Q: What does PBEsol give for HfPtPdCu (I-4m2)?
A: The elastic constant C13 is 167.0 GPa, the elastic constant C33 is 302.8 GPa, the elastic constant C44 is 97.51 GPa, the Poisson's ratio (Hill average) is 0.329, the longitudinal speed of sound in a polycrystal is 4.553 km/s and the transverse speed of sound in a polycrystal is 2.298 km/s.

Task: estimate the PBEsol result for Hf₂NiAg₃ (P4mm).
Answer: elastic constant C13 116.2 GPa, elastic constant C33 224.3 GPa, elastic constant C44 64.09 GPa, largest spin moment on one atom 0.113 μB and Poisson's ratio (Hill average) 0.363